Calculated properties

amorphous SiO₂ surface bearing 4.1 OH groups per nm², MoO2Cl2 adsorbed on a full inhibitor layer of acetic acid (bound by AcOH + OH* → C2H3O2* + H2O; 3.4 per nm²), less one molecule per cell,, lateral cell area 1.45 nm², under 10 Pa of gas / transition-state theory on optB88-vdW//r2SCAN+rVV10 (remark: not checked against measurements; one patch of a glass that a learned potential made; the slab has a lower form; with estimated vibrations) / log10 of the equilibrium fractional coverage by the intact molecule, ignoring reactions (400 °C): -7.2